Calculations on rhombohedral TaNbW2C3 (#160) with r²SCAN yield a resistivity at 300 K of 52 μΩ cm.

With r²SCAN, we obtain for SrLaAgGe (F-43m) a resistivity at 300 K of 28 μΩ cm.

With GGA-PBEsol, we obtain for NbTiN (P31m) (remark: doubtful) a resistivity at 300 K of 63 μΩ cm.

With GGA-PBEsol, we obtain for CoPtGe2Si2 (R-3m) a resistivity at 300 K of 18 μΩ cm.

Calculations on tetragonal SrMgCuSi2 (#119) (lattice parameters set to SrMgAuSi2 values) with r²SCAN yield a resistivity at 300 K of 15 μΩ cm.

Calculations on trigonal NbWMo4 (#156) with GGA-PBEsol yield a resistivity at 300 K of 5 μΩ cm.

Calculations on cubic MgRuNiAl (#216) with GGA-PBEsol yield a resistivity at 300 K of 5 μΩ cm.

With r²SCAN, we obtain for Ti2ZnSn (I4/mmm) a resistivity at 300 K of 20 μΩ cm.

With r²SCAN, we obtain for cubic Sr2HfAlO6 (#225) a resistivity at 300 K of 33 μΩ cm.

Calculations on tetragonal Cu2In2SnSb (#115) with r²SCAN yield a resistivity at 300 K of 11 μΩ cm.

With r²SCAN, we obtain for orthorhombic ScAu4In (#65) (lattice parameters set to YAu4In values) a resistivity at 300 K of 23 μΩ cm.

Calculations on Rh3Zn (Pm-3m) with GGA-PBEsol yield a resistivity at 300 K of 19 μΩ cm.